Computed values

Within DFT-PBE, PtNiFe4B6 [Amm2] ((1,1) superlattice) is found to have a maximum site-projected spin moment of 0.847 μB.
Within DFT-PBE, PdNi [P4/mmm] ((3,3) superlattice) is found to have a calculated band gap Eg of 0.00 eV.
SnIn [P4/mmm] ((3,3) superlattice) was studied in DFT-PBE, where its calculated band gap Eg equals 0.00 eV. In experiments on SnIn (phase not stated), the band gap is 0 eV (a metal, no gap).
Within DFT-PBEsol, Bi2SnInCu2Pd2 [P3m1] ((1,1) superlattice) is found to have an average volume per atom of 20.2 Å³/atom.